{"compound": "Al on Zr's site near the interface of amorphous ZrO2 on amorphous Al2O3", "system": "2.7 Å into the amorphous ZrO2 from interface 1, at a site bonded to 8 O", "method": "HSE", "remark": "one site in one model; a metastable level; not converged with the cell's size; this method missed its lab check; includes rebonding", "vertical level above valence band of amorphous ZrO2 (charge 0 to -1) [eV]": 3.15, "relaxation energy after the vertical transition (charge 0 to -1) [eV]": 1.97, "vertical level above valence band of amorphous ZrO2 (charge -1 to 0) [eV]": -0.03, "relaxation energy after the vertical transition (charge -1 to 0) [eV]": 1.21, "mass-weighted displacement ΔQ between the charge states (0/-1) [amu^½ Å]": 4.1}
{"compound": "CoSi2(111)/wurtzite AlN(000-1) coincidence interface with Si and N terminations respectively, Sb on a Si site", "system": "area per solute 1.10 nm², supercell with 9:13 surface cells, rotation angle 13.9°, in-plane strains in AlN of 0.7% and 0.7%", "method": "r²SCAN", "remark": "not checked against measurements; an idealized interface, with no sites tried inside the AlN", "segregation energy from a substitutional site in bulk CoSi2 (negative if bound) (most stable site) [eV]": -1.18}
{"compound": "tantalum disilicide", "space_group": "P6_222, hexagonal", "system": "freestanding 1.2 nm thick membrane with (10-10) surface orientation, made, [1-210] transport at 300 K, 17-atomic-layer slab with two Si-terminated surfaces, each cleaved 0.66 Å above the underlying Si layer, from projections onto atom-centered spheres", "method": "r²SCAN", "share of the ballistic conductance (layer 1 from the top, Si) [%]": 7.7, "share of the ballistic conductance (layer 2 from the top, Si) [%]": 1.2, "share of the ballistic conductance (layer 3 from the top, Ta) [%]": 18.8, "share of the ballistic conductance (layer 4 from the top, Si) [%]": 1.8, "share of the ballistic conductance (layer 5 from the top, Si) [%]": 1.4, "share of the ballistic conductance (layer 6 from the top, Ta) [%]": 7.2}
{"compound": "Ge(110):H", "system": "reaction Cl(g) + H* → HCl(g) (abstraction by a radical) at a surface Ge atom, 1.36 nm² surface cell", "method": "HSE06-D3(BJ)//r2SCAN+rVV10 with a ωB97M-V cluster correction", "remark": "r2SCAN+rVV10 missed its lab check on barriers; no saddle was found", "overall barrier (largest rise from any state to a later one, desorption included) [eV]": 0.17}
{"compound": "reaction Al(CH3)3* → Al(CH3)2* + CH3* on Al-terminated Al3Ti(110) precovered with 3.6 CH3CH(CH3)O per nm²", "system": "surface cell area 1.4 nm²", "method": "harmonic transition-state theory on optB88-vdW//rev-vdW-DF2", "remark": "the same calculation in rev-vdW-DF2 missed its lab check on clean surfaces' barriers; the layer rearranges into a higher form than its reference, and a lower one may exist; an adsorbed state may be short-lived; the saddle has no imaginary mode on a rigid slab", "log10 of the backward rate constant in s⁻¹ (300 °C, per site at unit coverages)": 2.8}
{"compound": "O transfer to the surface (MoO2Br2* → MoOBr2* + O*) on the Si-terminated (112) slab of tetragonal MoSi2 with a preadsorbed Cl layer of 8.1 atoms nm⁻²", "system": "surface cell area 1.24 nm²", "method": "harmonic transition-state theory on RPBE//rev-vdW-DF2", "remark": "the layer has a lower arrangement that the search missed; the surface itself rearranges; the layer rearranges into a higher form than its reference, and a lower one may exist; may include a further rebuilding of the surface; any barrier to entering the layer is left out; may be too fast, as any rise to the separated fragments isn't counted", "log10 of the reaction probability per collision from the gas (300 °C, if the layer doesn't block it)": -26.4}
{"compound": "a shorted capacitor of polar (Pca21) Hf0.5Zr0.5O2 (001) between Mo(110) electrodes", "system": "8 cation planes thick, ordered alloy, bcc Mo strained to fit the film, abrupt single-domain model, polarization counted from cubic fluorite, with Zr in place of all the outermost cations at its top interface, polarized away from the top interface", "method": "LDA on r2SCAN+rVV10 geometries", "remark": "the same calculation in HSE06 missed its lab check", "electron barrier (interface that the polarization points away from) [eV]": 1.50, "electron barrier (interface that the polarization points toward) [eV]": 1.21, "hole barrier (interface that the polarization points away from) [eV]": 2.49, "hole barrier (interface that the polarization points toward) [eV]": 2.77}
{"compound": "Al(CH3)2Cl adsorbed on the (10-11) facet of Ni2Al3 with Al as the terminating layer", "method": "optB88-vdW//rev-vdW-DF2", "remark": "the same calculation in rev-vdW-DF2 missed its lab check on binding energies", "harmonic free energy of adsorption at 10 Pa (200 °C) [eV]": -0.38, "harmonic free energy of adsorption at 10 Pa (300 °C) [eV]": -0.11, "harmonic free energy of adsorption at 10 Pa (400 °C) [eV]": 0.17}
{"compound": "amorphous ternary oxide containing gallium and zinc in a mole ratio of 1 to 2", "system": "Zn atom (neighbours O at 1.98 and 2.10 Å; H at 1.56 Å; nearest metal Zn at 2.71 Å; 1.56 Å from the defect) at an O vacancy with one H 2.6 Å away (charge -1; as H on metal; the missing O was bonded to 4 Zn; the metals nearest to the vacant site are Zn at 1.5 Å, Zn at 1.6 Å, Zn at 1.8 Å, Zn at 2.1 Å and Zn at 3.5 Å)", "method": "HSE06 on r2SCAN geometries", "remark": "such values missed their lab check; a learned potential made the glass; metals trap two of the electrons, and in HSE06 such forms are almost never as stable as charge +1; the sign means little, as η is near 1", "quadrupole coupling C_Q of ⁶⁷Zn [MHz]": -32.2, "field-gradient asymmetry η": 0.98}
{"compound": "Co_Al at the Σ5(210)[001] STGB in NiAl (CsCl structure)", "system": "1.36 at/nm² of solute", "method": "LDA + Landauer transport", "remark": "the same calculation in r2SCAN missed its lab check on pure metals' clean boundaries; what a magnetic solute adds depends strongly on the functional; the functionals differ on the solute's moment; may not be converged", "specific resistance added to the clean boundary's [fΩ m²]": 0.098, "specific resistance [fΩ m²]": 0.872, "mean electron reflection probability [%]": 47.2, "Landauer conductance per area [×10¹⁵ S/m²]": 0.5412}
{"compound": "diamond cubic Si", "space_group": "Fd-3m", "system": "Au on Si's site next to B on Si's site, net spin 1 μB at charge +1 and 2 μB at charge 0", "method": "HISS", "remark": "the spin is unsure; such values missed their lab check", "relaxation energy (charge +1, from the geometry of charge 0) [eV]": 0.11, "Huang Rhys factor (charge +1, from the geometry of charge 0)": 5.1, "effective phonon energy (charge +1, along the +1/0 configuration coordinate) [meV]": 21, "relaxation energy (charge 0, from the geometry of charge +1) [eV]": 0.11, "Huang Rhys factor (charge 0, from the geometry of charge +1)": 5.1, "effective phonon energy (charge 0, along the +1/0 configuration coordinate) [meV]": 21}
{"compound": "monoclinic zirconium oxide", "system": "Cl(O)-H(i) associate, C1-symmetric defect at the 3-fold O site, q = -1", "method": "RPBE at r2SCAN's lattice", "bond length H-Zr (the shortest at the defect, 72-site cell, one k-point) [Å]": 1.947}
{"compound": "clean silver (111) surface", "system": "ordered monolayer of the phosphonic acid C12H27O3P (R-PO(OH)2 → RPO3* + H2, R = dodecyl), molecular coverage 4.63 nm⁻², 1 per periodic cell", "method": "rev-vdW-DF2", "remark": "this kind of calculation missed its lab check; such changes were mostly too negative", "change in work function on coating [eV]": 0.45}
{"compound": "surface reaction cyclo[CCH2CHCHCCHCHCH](ads) → cyclo[CCHCHCHCCHCHCH](ads) + H(ads) on Rh(100)", "method": "RPBE//rev-vdW-DF2", "remark": "not checked against measurements", "reaction energy (each species adsorbed separately) [eV]": -0.05}
{"compound": "the reaction W((CH3)3CN)2(N(CH3)2)2* → W((CH3)3CN)(N(CH3)2)2* + (CH3)3CN* on W(110)", "method": "RPBE//rev-vdW-DF2", "activation barrier from the adsorbed reactant [eV]": 0.28, "energy of the transition state relative to the gas-phase reactant [eV]": -0.33}
{"compound": "bare Cu(111) surface", "system": "C atom (bonded to 3 H and N; one of 4 alike) of intact adsorbed W(NtBu)2(NMe2)2, θ = 0.67 nm⁻²", "method": "r2SCAN ΔSCF on r2SCAN+rVV10 geometries", "remark": "its lab check passed, but had no case like this", "core-level C 1s binding energy (from the Fermi level, calibrated to one measured line) [eV]": 285.48}